Simulation summary

thermal-mode ALD of MoSi2, step 1 MoOCl4, step 2 SiH2I2, on the Si-terminated tetragonal MoSi2(112) growth surface, doses: 10 Pa for 2 s then 100 Pa for 10 s, with 5 s purges by a mean-field microkinetic model on r2SCAN+rVV10//rev-vdW-DF2 (worse than guessing on published processes) (remark: this model missed its lab check; some by-products' volatility is assumed; saturation is unsure, as dense layers rebuild the surface; no growth of MoSi2, with solid SiO2 favoured; that may be false, as this functional puts deposition too far uphill) -> net Mo atom uptake per ALD cycle at 100 °C 0.00 atoms/nm², net Si atom uptake per ALD cycle at 100 °C 0.00 atoms/nm², net Mo atom uptake per ALD cycle at 200 °C 0.00 atoms/nm², net Si atom uptake per ALD cycle at 200 °C 0.00 atoms/nm², net Mo atom uptake per ALD cycle at 400 °C 0.00 atoms/nm², net Si atom uptake per ALD cycle at 400 °C 0.00 atoms/nm²
thermal Mo ALD on Mo(110) (Mo(acac)3 + H2), doses: 10 Pa for 2 s then 100 Pa for 10 s, with 5 s purges, acac: acetylacetonate by a mean-field microkinetic model on optB88-vdW//rev-vdW-DF2 (worse than guessing on published processes) (remark: this model missed its lab check; the precursor already loosens a ligand as it lands; the model has no sink for the precursor's carbon, so any that stays limits growth; no growth of Mo, with solid C favoured; that may be false, as this functional puts deposition too far uphill) -> net Mo atom uptake per ALD cycle at 100 °C 0.00 atoms/nm², net Mo atom uptake per ALD cycle at 300 °C 0.00 atoms/nm², net Mo atom uptake per ALD cycle at 400 °C 0.00 atoms/nm²